We ran PBEsol on a neutral B interstitial in Y8Ru (P-62m) (27-atom cell) and found that its electronic DOS in a window of about ±0.4 eV centered on the Fermi energy is 1.187 states/eV per atom.
We ran rev-vdW-DF2 on ordered TiSe$_{0.5}$S$_{2.5}$ (Pm) and found that its ΔH$_{f}$ is -1.12 eV/atom.
When a substitutional Bi impurity at the Sn site (Bi$_{\mathrm{Sn}}$) in ordered Sn$_{0.5}$Si$_{0.5}$C (R3m) (1 of 7 replaced) is calculated with r2SCAN, the substitution energy is 2.15 eV.
We ran PBEsol+DMFT on the (10-10) surface of Cs2LiCrBr6 (P-3m1) (19.3 Å film) and found that its largest long-lived d-shell local moment in the paramagnetic state is 3.163 Bohr magnetons and its maximum equal-time d-shell moment is 3.333 Bohr magnetons.
We ran optPBE-vdW on the (10-10) surface plane of Pb$_{6}$STe$_{5}$ (P-3m1) (11.7 Å slab) and found that its computed band-gap energy is 0.45 eV.
When neutral Ca on the Na site (Ca$_{\mathrm{Na}}$) in InCa$_{3}$Na$_{3}$P$_{4}$ (P6$_{3}$mc) (44-site supercell) is calculated with HSE06 (remark: doubtful: differences from other cells or methods may come from unequal k-meshes, smearings or other settings), the computed max. energy gap near E$_{F}$ is 1.510 eV.
We ran r²SCAN+D3(BJ) on SnVZrSe$_{6}$ (Cm) and found that its atomic volume is 24.1 A^3/atom.
When a substitutional Ru impurity at the Rh site (Ru$_{\mathrm{Rh}}$) in RhAs$_{3}$ (Im-3) (1 of 8 replaced) is calculated with MACE-MPA-0 (machine-learned potential), the substitution energy is 0.62 eV.
When a neutral Y vacancy (next to 3 Sb and 3 Te) in Y6Sb2AsTe3 (P-1) (36-atom cell) is calculated with HISS, the electronic DOS in a window of about ±0.4 eV centered on the Fermi energy is 0.277 states/eV per atom.
We ran PBEsol on a (11-20)-oriented slab of ScYRb$_{2}$S$_{4}$ (around 8 angstroms thick, outermost rubidium swapped out for cesium) and found that its average nearest-neighbor distance is 2.708 Å, its vertical distance between the top and bottom atoms is 7.129 Å and its distance from a substituent to the closest unsubstituted atom of the slab is 3.406 Å.
We ran r2SCAN on Re substituting for Ge in GeS2 (I-42d) (1 in 10) (remark: doubtful) and found that its substitution energy is 1.42 eV.
When MoCo$_{2}$Si$_{3}$ (R3m) is calculated with evGW0@r²SCAN, the computed max. energy gap near E$_{F}$ is 0.594 eV and the computed HOMO-LUMO energy gap ΔE$_{HL}$ is 0.594 eV.